Computed values

TiV3O8 (Pm, monoclinic), neutral vanadium monovacancy (v_V) (site 1 of 3), 24-site supercell by HSE06 → calculated width of the largest electronic gap close to EF 1.670 eV, calculated occupied-unoccupied gap 1.525 eV, M_tot per cell 1 μB, largest atomic spin magnetic moment 0.469 μB
Au3Ag2In3 (C2/m) by r²SCAN+SOC → DOS within ~0.4 eV of EF 0.296 states/eV per atom
ordered ScTe0.5S0.5 (R3m, rhombohedral), neutral S-on-Te antisite defect (S_Te), supercell size: 28 atoms, reference: pure elements by LDA (remark: doubtful: it includes the strain energy of another functional's geometry) → defect formation enthalpy ΔHf -0.83 eV
MnFe14Co (Cmmm, orthorhombic), neutral Fe monovacancy (V_Fe) (site 2 of 6), 32-site supercell by PBEsol → avg. 1NN radial relaxation around the defect (+ outward, − inward) -0.064 Å, maximum atomic displacement in the host lattice 0.072 Å